DFT results

According to ωB97M-V//ωB97X-D3(BJ), the gas-phase dissociative electron attachment e⁻ + AlH3(SMe2) → AlH3⁻ + Me2S (remark: not checked against measurements) has a thermochemical threshold energy at 0 K of 0.62 eV. At the ωB97M-V//ωB97X-D3(BJ) level, the dissociative (e,2e) reaction of gas-phase CuI leading to I⁺ and atomic Cu (remark: not checked against measurements; includes a large, rough spin-orbit shift) shows a thermochemical threshold energy at 0 K of 13.11 eV. At the B2GP-PLYP-D3(BJ)//ωB97X-D3(BJ) level, the gas-phase ion-pair formation e⁻ + Si(OH)(OtBu) → Si(OH)⁺ + OtBu⁻ + e⁻ (remark: not checked against measurements) shows a thermochemical threshold energy at 0 K of 9.65 eV. According to B2GP-PLYP-D3(BJ)//ωB97X-D3(BJ), the gas-phase ion-pair formation e⁻ + AlCl(OtBu) → Al(OtBu)⁺ + Cl⁻ + e⁻ (remark: not checked against measurements) has a thermochemical threshold energy at 0 K of 7.87 eV. At the PBE0-D3(BJ)//ωB97X-D3(BJ) level, the gas-phase dissociative electron attachment e⁻ + EtCOOH → C2H5 + HOCO⁻ (parent molecule: propionic acid) (remark: not checked against measurements) shows a thermochemical threshold energy at 0 K of 2.62 eV. At the CCSD(T)//ωB97X-D3(BJ) level, the gas-phase dissociative ionization e⁻ + PH(OMe) → P(OMe)⁺ + H + 2 e⁻ (remark: not checked against measurements) shows a thermochemical threshold energy at 0 K of 11.03 eV. At the B2GP-PLYP-D3(BJ)//ωB97X-D3(BJ) level, the gas-phase dissociative electron attachment e⁻ + AlMe(CF3) → Al(CF3)⁻ + CH3 (remark: not checked against measurements) shows a thermochemical threshold energy at 0 K of 1.20 eV. According to r2SCAN-D4//ωB97X-D3(BJ), dissociative electron ionisation of an isolated InBr3 molecule into InBr2⁺, atomic bromine and 2 outgoing electrons (remark: not checked against measurements) has a thermochemical threshold energy at 0 K of 11.05 eV. According to B2GP-PLYP-D3(BJ)//ωB97X-D3(BJ), dissociative electron ionisation of an isolated InS molecule into In⁺, neutral S and 2 outgoing electrons (remark: not checked against measurements) has a thermochemical threshold energy at 0 K of 8.77 eV. According to PBE0-D3(BJ)//ωB97X-D3(BJ), the CrO2I⁻ + I dissociation channel of electron attachment to an isolated CrO2I2 molecule (remark: not checked against measurements; the double hybrid and the other functionals disagree) has a thermochemical threshold energy at 0 K of -1.86 eV. According to CCSD(T)//ωB97X-D3(BJ), dissociative electron ionisation of an isolated ZnBrI molecule into ZnI⁺, atomic bromine and 2 outgoing electrons (remark: not checked against measurements) has a thermochemical threshold energy at 0 K of 12.11 eV. At the ωB97M-V//ωB97X-D3(BJ) level, the gas-phase dissociative ionization e⁻ + BMe2(CH2tBu) → BMe(CH2tBu)⁺ + CH3 + 2 e⁻ (remark: not checked against measurements) shows a thermochemical threshold energy at 0 K of 10.00 eV.